DFT results

With r²SCAN + spin-orbit coupling, we obtain for triclinic C$_8$H$_{18}$I$_4$Si$_2$ (P$\bar{1}$, No. 2) a valence-band spin splitting of 0.00 meV, a valence-band spin-splitting constant of 0.00 eV Å, a conduction-band spin splitting of 0.00 meV and a CB spin-splitting coefficient α of 0.00 eV Å.
Calculations on orthorhombic Ag$_2$SiTe$_3$ (Cmc2$_1$, No. 36) with r²SCAN + spin-orbit coupling yield a valence-band spin splitting of 30 meV, a valence-band spin-splitting constant of 0.64 eV Å, a conduction-band spin splitting of 5 meV and a CB spin-splitting coefficient α of 0.35 eV Å.